crystal, system, theory, remark, initial-state ΔBE(O 1s) vs. the O mean in the defect-free film [eV], "O 1s binding energy shift in the initial-state approximation, relative to the same atom without the defect [eV]"
amorphous InGaZnO4 of low density (5.24 g/cm³), "O atom (bonded to 1 In, 1 Ga and 1 Zn; 3.74 Å from the defect) (the higher in shift of 2 such) at an O vacancy holding one H (charge +1; as H on metal; the missing O was bonded to 1 Ga and 2 Zn; nearest metals Ga at 1.9 Å, Zn at 2.1 Å, Zn at 2.2 Å, Zn at 3.0 Å and Ga at 3.0 Å)", r2SCAN meta-GGA, "not checked against measurements; a learned potential made the glass; includes a lasting rearrangement of the glass; without the cell's charged background, about 0.2 eV higher per unit of positive charge; with the core hole its sign may differ", 0.26, 0.35